{"formula": "NaNb12C9S6", "sg": "P-31m", "xc": "DFT (r2SCAN)", "area-averaged γ of the equilibrium crystal shape (ECS) [J/m²]": 0.66, "percentage of total facet area from the dominant form in the equilibrium morphology [%]": 70, "Wulff shape flatness": 5.01, "degree of elongation of the equilibrium particle shape": 1, "particle sphericity from the Wulff construction": 0.61, "E_f of a 5 nm nanoparticle [eV atom⁻¹]": -0.791}
{"formula": "(As4S5)(S8)3", "sg": "P1", "xc": "r2SCAN+rVV10", "shear modulus μ [GPa]": 2, "elastic modulus [GPa]": 7}
{"formula": "lithium dihydrogen arsenate", "sg": "C2", "xc": "the RPA on parting layers (on PBEsol's orbitals, with r2SCAN+D4's spacing and relaxation)", "RPA interlayer binding energy [meV Å⁻²]": 32.0}
{"formula": "potassium gallium tungsten nitride (K3GaWN4)", "sg": "Pnna", "xc": "hybrid DFT (HSE06)", "computed smallest valence-to-conduction band separation at the same k-point [eV]": 2.97}